Calculations on MnB4 in P42/nmc with r²SCAN yield a net moment of 0.2 μB per atom.
With r²SCAN+rVV10, we obtain for the silver indium sulfide AgInS2 in R-3m a net moment of 0.0 μB per atom.
With r²SCAN, we obtain for the rubidium potassium bismuth oxide Rb2KBi3O9 in P4/mmm a net moment of 0.0 μB per atom.
Calculations on the strontium titanium tantalum oxide Sr4TiTa3O12 in Im-3m with r²SCAN (remark: the magnetic order is undecided) yield a net moment of 0.0 μB per atom.
Calculations on the neodymium scandium germanide Nd3Sc2Ge3 in P6_3/mcm with GGA-PBEsol (remark: 4f moments left out) yield a net moment of 0.0 μB per atom.
Calculations on YC7 in C2/m with r²SCAN yield a net moment of 0.0 μB per atom.
Calculations on the lead aluminum tantalum oxide Pb2AlTaO6 in Fm-3m with r²SCAN yield a net moment of 0.0 μB per atom.
With r²SCAN, we obtain for the magnesium cobalt boride MgCoB4 in P6/mmm a net moment of 0.0 μB per atom.
Calculations on TiTa4Al3 in I4/mcm with r²SCAN yield a net moment of 0.0 μB per atom.
Calculations on CeFe4Sb12 in Im-3 with r²SCAN yield a net moment of 0.0 μB per atom.
With r²SCAN+rVV10, we obtain for SrCa3Sb4S8F4 in P1 a net moment of 0.0 μB per atom.
Calculations on Tl3Ge3S2 in P-3m1 with r²SCAN+rVV10 yield a net moment of 0.0 μB per atom.
With r²SCAN+rVV10, we obtain for ordered NaIn0.5Al0.5Te2 in I-4 a net moment of 0.0 μB per atom.
With r²SCAN+rVV10, we obtain for Mn2Sb2S5 in C2/m a net moment of 0.0 μB per atom.
Calculations on Mg2BC in R3m with r²SCAN yield a net moment of 0.0 μB per atom.
Calculations on Cu5O2(AsO4)2 in P-1 with r²SCAN+U yield a net moment of 0.0 μB per atom.
Calculations on CrMn4Cu2Al5Si6 in R-3m with r²SCAN (remark: the magnetic order is undecided) yield a net moment of 0.0 μB per atom.
Calculations on Y3CP in C2/m with r²SCAN (remark: the magnetic order is undecided) yield a net moment of 0.1 μB per atom.
With r²SCAN, we obtain for the magnesium gold oxide MgAu2O4 in I4_1/a a net moment of 0.0 μB per atom.
With r²SCAN, we obtain for the Sr-Cu-Zn compound SrCuZn2 in Cmcm a net moment of 0.0 μB per atom.
Calculations on BaB4O7 in Pmn2_1 with r²SCAN yield a net moment of 0.0 μB per atom.
Calculations on BNH in P2_1/c with r²SCAN+rVV10 yield a net moment of 0.0 μB per atom.
Calculations on Mg2GeTe4 in I-42m with r²SCAN yield a net moment of 0.0 μB per atom.
Calculations on the cesium platinum tin telluride Cs2Pt3SnTe6 in R-3m with r²SCAN+rVV10 yield a net moment of 0.0 μB per atom.